* SbF5 (C2/c): rev-vdW-DF2 computed band gap 3.69 eV
* Sc2ZrTi2N6 (Cmcm): HSE06 computed band gap 0.33 eV